Computed values

Within DFT-LDA, a neutral H interstitial in NaH in I4/mmm (under +1% of biaxial strain in the (001) plane, 32-atom cell) is found to have a net spin moment of the cell of 1 μB and a largest spin moment on one atom of 0.220 μB.